## low cristobalite (silicon(IV) oxide), substitutional hydrogen on the oxygen site (H_{O}), sublattice concentration 1/32
hybrid DFT (HSE06) results
mean dopant-site bond length (CN = 2): 1.875 Å
ΔV/V (per-atom volumes): 2.869 %

## Ge₇Si₃ in Cm, substitutional aluminum on the silicon site (Al_{Si}) (site 1 of 3), sublattice concentration 1/9
DFT (LDA) results
calculated maximum gap around the Fermi energy: 0.307 eV
calculated HOMO-LUMO energy gap ΔEHL: 0.000 eV

## Ag2CuIn4 in C2/m, (100) surface, 11.9 Å film
DFT (LDA) results
remark: doubtful
work function φ: 4.21 eV

## Ta₄N₅ in I4/m, (100) face, 13.6 Å thin film
DFT (r2SCAN) results
work function φ: 2.86 eV

## Zn₇SSe₆ in Imm2, neutral zinc-site vacancy (V_{Zn}) (site 4 of 4), cell size N_atoms = 28
hybrid DFT (HSE06) results
remark: doubtful: the moment doesn't fit the electron count, so bands are partly filled on this k-mesh
calculated maximum gap around the Fermi energy: 1.795 eV
calculated HOMO-LUMO energy gap ΔEHL: 0.000 eV
M_tot per cell: 1 Bohr magnetons
maximum local spin moment: 0.232 Bohr magnetons

## HfZr₃Nb in P1̄, (010) face, 14.0 Å thin film
hybrid DFT (HSE06) results
density of states within about 0.2 eV of the Fermi energy: 0.943 states/eV per atom

## Ca₃Zn₈In₃ in C2/m
r2SCAN+D3(BJ) results
density of states within about 0.4 eV of the Fermi energy: 0.345 states/eV per atom

## Ti₂ZrMoSe₈, neutral titanium-site vacancy (V_{Ti}) in a sheet, cell size N_atoms = 24
DFT-PBEsol results
density of states within about 0.4 eV of the Fermi energy: 0.411 states/eV per atom
M_tot per cell: 0.000 Bohr magnetons
maximum local spin moment: 0.000 Bohr magnetons

## AgP2F12 in P-1
r2SCAN+D3(BJ) results
a: 4.995 Å
b: 5.051 Å
c: 8.160 Å
crystal density: 3.630 g/cm^3
average nearest-neighbour interatomic distance: 1.650 Å
mean layer spacing: 7.857 Å

## SnGeSeTe in R3m, (11-20) surface, 4.2 Å film
LAK results
ionization energy: 4.84 eV

## SrPt3Si2 in P63/mmc
DFT-PBEsol results
density of states within about 0.4 eV of the Fermi energy: 0.378 states/eV per atom

## spinel cadmium aluminum oxide
hybrid DFT (HSE06) results
G_VRH: 75.49 GPa
Hill-averaged Young's modulus: 200.8 GPa
c11: 252.5 GPa
c12: 168.2 GPa
c44: 111.5 GPa
VRH Poisson's ratio: 0.330

## WPd₃Cu₂ in P4/mmm, (110) face, 5.9 Å thin film
hybrid DFT (HSE06) results
work function φ: 4.61 eV

## CsSrN₉ in C2/c, substitutional sulfur on the nitrogen site (S_{N}) (site 2 of 5), sublattice concentration 1/36
GAM results
M_tot per cell: 1 Bohr magnetons
maximum local spin moment: 0.312 Bohr magnetons

## V2AlFe5 in C222
MACE-MPA-0 (machine-learned potential) results
largest normal-mode wavenumber at the simulation cell's Brillouin-zone center: 332.9 1/cm

## 2H-niobium(IV) telluride in P6₃/mmc
r2SCAN+D3(BJ) results
density of states within about 0.4 eV of the Fermi energy: 0.741 states/eV per atom